formula & case & theory & remark & result \\
\hline
a-SiO2/a-InGaZnO4 interface with a nearby oxygen vacancy & 6.3 Å into the amorphous InGaZnO4 from interface 2, total charge +1, reaction: H in the O vacancy → the vacancy + H on a nearby anion & r2SCAN + harmonic transition-state theory & one path at one site in one model; only H's modes are counted; no tunnelling; not checked against measurements & hydrogen-to-deuterium isotope effect on the forward reaction rate at 125 °C 1.8; hydrogen-to-deuterium isotope effect on the forward reaction rate at 400 °C 1.6; reverse H/D kinetic isotope effect at 125 °C 5.0; reverse H/D kinetic isotope effect at 400 °C 2.6 \\
unsaturated bond on a Ga atom bonded to three N atoms, close to the interface of SiO2 on the polar faces of Al0.25Ga0.75N & 0.6 Å into the Al0.25Ga0.75N from interface 1, the metal face, (0001), of Al0.25Ga0.75N against SiO2, total charge 0, reaction: among the atoms of Ga• + HF, a step that breaks O-H and forms O-H & r2SCAN + harmonic transition-state theory & one path at one site in one model; a more direct path may be much lower; more than one step, with one saddle converged; the reactants have a lower arrangement; only H's modes are counted; no tunnelling; not checked against measurements & hydrogen-to-deuterium isotope effect on the forward reaction rate at 125 °C 4.4; hydrogen-to-deuterium isotope effect on the forward reaction rate at 400 °C 2.3 \\
N vacancy near the interface of a Si3N4 layer on the polar faces of GaN & 1.4 Å into the GaN from interface 1, the Ga face, (0001), of GaN against Si3N4, total charge +2, reaction: H in the N vacancy → the vacancy + H on a nearby anion & r2SCAN + harmonic transition-state theory & one path at one site in one model; only H's modes are counted; no tunnelling; not checked against measurements & hydrogen-to-deuterium isotope effect on the forward reaction rate at 125 °C 1.1; hydrogen-to-deuterium isotope effect on the forward reaction rate at 400 °C 1.2; reverse H/D kinetic isotope effect at 125 °C 4.4; reverse H/D kinetic isotope effect at 400 °C 2.5 \\
an O vacancy near the interface of amorphous Al2O3 on amorphous InGaZn4O7 & 2.6 Å into the amorphous InGaZn4O7 from interface 2, total charge +1, reaction: H in the O vacancy → the vacancy + H on a nearby anion & r2SCAN + harmonic transition-state theory & one path at one site in one model; only H's modes are counted; no tunnelling; not checked against measurements & hydrogen-to-deuterium isotope effect on the forward reaction rate at 125 °C 1.6; hydrogen-to-deuterium isotope effect on the forward reaction rate at 400 °C 1.5 \\
a Si dangling bond (backed by three C) near the interface of Al2O3 on 4H-SiC(0001) & 0.8 Å into the 4H-SiC from interface 1, the Si face, (0001), of 4H-SiC against Al2O3, total charge 0, reaction: Si• + H2 → Si-H + H & r2SCAN + harmonic transition-state theory & one path at one site in one model; only H's modes are counted; no tunnelling; the same calculation in HSE06 missed its lab check & hydrogen-to-deuterium isotope effect on the forward reaction rate at 125 °C 4.4; hydrogen-to-deuterium isotope effect on the forward reaction rate at 400 °C 2.8 \\
regular Zr–O bond near the interface between amorphous SiO2 and amorphous ZrO2 on top of it & 2.1 Å into the amorphous ZrO2 from interface 1, total charge 0, reaction: Zr-O + H2 → Zr-H + H-O & r2SCAN + harmonic transition-state theory & one path at one site in one model; only H's modes are counted; no tunnelling; not checked against measurements & hydrogen-to-deuterium isotope effect on the forward reaction rate at 125 °C 1.2; hydrogen-to-deuterium isotope effect on the forward reaction rate at 400 °C 1.6; reverse H/D kinetic isotope effect at 125 °C 3.2; reverse H/D kinetic isotope effect at 400 °C 2.2 \\
O vacancy near the a-Al2O3/c-In2O3(001) (bixbyite) interface & 4.8 Å into the bixbyite In2O3 from interface 2, total charge +1, reaction: H in the O vacancy → the vacancy + H on a nearby anion & r2SCAN + harmonic transition-state theory & one path at one site in one model; only H's modes are counted; no tunnelling; not checked against measurements & hydrogen-to-deuterium isotope effect on the forward reaction rate at 125 °C 1.4; hydrogen-to-deuterium isotope effect on the forward reaction rate at 400 °C 1.4; reverse H/D kinetic isotope effect at 125 °C 4.2; reverse H/D kinetic isotope effect at 400 °C 2.5 \\
near-interface C dangling bond with three Si back-bonds at SiO2 on both polar faces of 4H-SiC, in model 2 & 0.8 Å into the 4H-SiC from interface 2, the C face, (000-1), of 4H-SiC against SiO2, total charge 0, reaction: C• + H2 → C-H + H & r2SCAN + harmonic transition-state theory & one path at one site in one model; only H's modes are counted; no tunnelling; the same calculation in HSE06 missed its lab check & hydrogen-to-deuterium isotope effect on the forward reaction rate at 125 °C 3.0; hydrogen-to-deuterium isotope effect on the forward reaction rate at 400 °C 2.4; reverse H/D kinetic isotope effect at 125 °C 2.0; reverse H/D kinetic isotope effect at 400 °C 1.8 \\
a Si dangling bond (backed by three O) near the interface of SiO2 on Si0.75Ge0.25(001) strained to Si & 3.6 Å into the amorphous SiO2 from interface 2, total charge 0, reaction: Si-H + H2O → Si-OH + H2 & r2SCAN + harmonic transition-state theory & one path at one site in one model; only H's modes are counted; no tunnelling; not checked against measurements & hydrogen-to-deuterium isotope effect on the forward reaction rate at 125 °C 4.2; hydrogen-to-deuterium isotope effect on the forward reaction rate at 400 °C 2.5 \\
a regular Al-O bond near the interface of amorphous Al2O3 on amorphous In3GaZn2O8 & 0.0 Å into the amorphous Al2O3 from interface 1, total charge 0, reaction: among the atoms of Al-O + HF, a step that breaks Zn-O, Zn-O, O-H, O-Al and Al-O and forms Ga-O, Zn-O, Zn-O, Zn-O, O-H and Al-O & r2SCAN + harmonic transition-state theory & one path at one site in one model; a more direct path may be much lower; may include a change elsewhere in the stack; only H's modes are counted; no tunnelling; not checked against measurements & hydrogen-to-deuterium isotope effect on the forward reaction rate at 125 °C 3.2; hydrogen-to-deuterium isotope effect on the forward reaction rate at 400 °C 2.1; reverse H/D kinetic isotope effect at 125 °C 3.3; reverse H/D kinetic isotope effect at 400 °C 2.2 \\
host O atom near the interface of a-HfO2 on a-InGaZn4O7 & 1.8 Å into the amorphous HfO2 from interface 1, total charge +1, reaction: O-H → H on another O, sought towards the channel's middle & r2SCAN + harmonic transition-state theory & one path at one site in one model; only H's modes are counted, with one too many at the saddle; no tunnelling; not checked against measurements & hydrogen-to-deuterium isotope effect on the forward reaction rate at 125 °C 1.5; hydrogen-to-deuterium isotope effect on the forward reaction rate at 400 °C 1.3; reverse H/D kinetic isotope effect at 125 °C 1.3; reverse H/D kinetic isotope effect at 400 °C 1.2 \\
a regular O atom near the interface of amorphous HfO2 on amorphous InGaZnO4 & 6.5 Å into the amorphous InGaZnO4 from interface 2, total charge +1, reaction: O-H → H on another O, sought towards the channel's middle & r2SCAN + harmonic transition-state theory & one path at one site in one model; only H's modes are counted; no tunnelling; not checked against measurements & hydrogen-to-deuterium isotope effect on the forward reaction rate at 125 °C 3.8; hydrogen-to-deuterium isotope effect on the forward reaction rate at 400 °C 2.4; reverse H/D kinetic isotope effect at 125 °C 3.5; reverse H/D kinetic isotope effect at 400 °C 2.3 \\
O vacancy near the interface of monoclinic HfO2(001) on amorphous SiO2 & 1.5 Å into the monoclinic HfO2 from interface 1, total charge +1, reaction: H in the O vacancy → the vacancy + H on a nearby anion & r2SCAN + harmonic transition-state theory & one path at one site in one model; only H's modes are counted; no tunnelling; not checked against measurements & hydrogen-to-deuterium isotope effect on the forward reaction rate at 125 °C 1.5; hydrogen-to-deuterium isotope effect on the forward reaction rate at 400 °C 1.4; reverse H/D kinetic isotope effect at 125 °C 4.8; reverse H/D kinetic isotope effect at 400 °C 2.7 \\
Si(001)/Si4O5N2 system & Si dangling bond (backed by three Si, a centre of the Pb family) near the interface, 0.9 Å into the Si from interface 1, total charge -1, reaction: Si-H + H in a bond of the channel → bare Si + H2 & r2SCAN + harmonic transition-state theory & one path at one site in one model; the bonds that change differ from those named; only H's modes are counted; no tunnelling; the same calculation in HSE06 missed its lab check & hydrogen-to-deuterium isotope effect on the forward reaction rate at 125 °C 2.5; hydrogen-to-deuterium isotope effect on the forward reaction rate at 400 °C 1.9; reverse H/D kinetic isotope effect at 125 °C 3.3; reverse H/D kinetic isotope effect at 400 °C 2.4 \\
a regular Si-O bond near the interface of HfO2/SiO2 on Si(001) & 1.7 Å into the amorphous SiO2 from interface 1, the upper (001) face of Si against SiO2, total charge 0, reaction: among the atoms of Si-O + H2O, a step that breaks Hf-O and O-H and forms O-H and Si-O & r2SCAN + harmonic transition-state theory & one path at one site in one model; a more direct path may be much lower; only H's modes are counted, with one too many at the saddle; no tunnelling; not checked against measurements & hydrogen-to-deuterium isotope effect on the forward reaction rate at 125 °C 1.7; hydrogen-to-deuterium isotope effect on the forward reaction rate at 400 °C 1.3; reverse H/D kinetic isotope effect at 125 °C 1.5; reverse H/D kinetic isotope effect at 400 °C 1.2 \\
a Si dangling bond (backed by three Si) near the interface of SiO2 on Si(001) & 0.7 Å into the Si from interface 2, total charge +1, reaction: Si-H + H on an anion → bare Si + H2 & r2SCAN + harmonic transition-state theory & one path at one site in one model; the reactants have a lower arrangement; only H's modes are counted; no tunnelling; the same calculation in HSE06 missed its lab check & hydrogen-to-deuterium isotope effect on the forward reaction rate at 125 °C 3.2; hydrogen-to-deuterium isotope effect on the forward reaction rate at 400 °C 2.1 \\